Within r²SCAN+rVV10//rev-vdW-DF2, Mo(C₆H₆)* dissociation into Mo* and C₆H₆* on O-precovered Mo(321) (16.2 O/nm²) (1.11 nm² cell) (remark: the same calculation in rev-vdW-DF2 missed its lab check on clean surfaces' barriers; the surface itself rearranges; the layer rearranges into a higher form than its reference, and a lower one may exist; a lower path may have been missed; only an estimate, as no saddle converged; the top lies below the separated reactants or products) is found to have an E_a,rev (from separately adsorbed products) of -0.06 eV.

the splitting of H₂* into 2 H* on Si-terminated tetragonal WSi₂(112) with Cl precoverage of 9.6 per nm² (1.24 nm² cell) was studied in RPBE//rev-vdW-DF2 (remark: the surface itself rearranges; the layer rearranges into a lower form than its reference; the barrier may be far too high, as the path may not begin at the reactant's lowest pose; the saddle has no imaginary mode on a rigid slab; counts from the reactant's rearranged layer; the search may have missed a lower arrangement of the layer; may include a further rebuilding of the surface; DFT didn't follow the whole path), where its E_a,rev (from separately adsorbed products) equals 0.88 eV.

chlorine transfer to the surface (SiH₂Cl₂* → SiH₂Cl* + Cl*) on Si-terminated C54-TiSi₂(111) with an initial I adatom density of 5.9 nm⁻² (1.36 nm² cell) was studied in RPBE//rev-vdW-DF2 (remark: the surface itself rearranges; the layer has a lower arrangement that the search missed; counts from the reactant's rearranged layer; the saddle is mainly another motion than the bond's breaking), where its E_a,rev (from separately adsorbed products) equals 0.77 eV.

Within optB88-vdW//rev-vdW-DF2, the reaction Si2H6* → SiH3SiH2* + H* on Rh(211) precovered with 1.7 acac per nm² (1.78 nm² cell, acac: acetylacetonate) (remark: the same calculation in rev-vdW-DF2 missed its lab check on clean surfaces' barriers; only an estimate, as no saddle converged) is found to have an E_a,rev (from separately adsorbed products) of 3.69 eV and a transition-state energy relative to the gas-phase reactant of 1.43 eV.

Within r²SCAN+rVV10//rev-vdW-DF2, the surface reaction HCHO* → HCO* + H* on the (0001) face of ruthenium at an initial methylcyclopentadienyl (MeCp) coverage of 1.9 nm⁻² (1.59 nm² cell) (remark: the same calculation in rev-vdW-DF2 missed its lab check on clean surfaces' barriers; an adsorbed state may be short-lived) is found to have an E_a,rev (from separately adsorbed products) of 0.70 eV.

the dissociation of adsorbed Si₂H₆ into adsorbed SiH₃SiH₂ and H on CH₂CHCH₂-precovered Ni/Si-terminated NiSi(111) (1.7 CH₂CHCH₂/nm²) (1.16 nm² cell) was studied in r²SCAN+rVV10//rev-vdW-DF2 (remark: the same calculation in rev-vdW-DF2 missed its lab check on clean surfaces' barriers; the top lies below the separated reactants or products), where its E_a,rev (from separately adsorbed products) equals 1.44 eV and its transition-state energy relative to the gas-phase reactant equals -0.53 eV.

Within RPBE//rev-vdW-DF2, H transfer to the surface (SiH₃Cl* → SiH₂Cl* + H*) on the Si-terminated (112) slab of tetragonal MoSi₂ with a preadsorbed I layer of 5.6 atoms nm⁻² (1.24 nm² cell) (remark: the surface itself rearranges; the layer rearranges into a higher form than its reference, and a lower one may exist; an adsorbed state may be short-lived; the search may have missed a lower arrangement of the layer) is found to have an E_a,rev (from separately adsorbed products) of 1.08 eV.

the transfer of one hydrogen atom from SiH₂I₂* to the surface, leaving SiHI₂*, on I-modified CoSi(100) (Co/Si-terminated, 5.1 preadsorbed I/nm²) (1.17 nm² cell) was studied in r²SCAN+rVV10//rev-vdW-DF2 (remark: the same calculation in rev-vdW-DF2 missed its lab check on clean surfaces' barriers; the layer rearranges into a higher form than its reference, and a lower one may exist; the search may have missed a lower arrangement of the layer; the slab's lower magnetic state isn't used), where its E_a,rev (from separately adsorbed products) equals 0.21 eV.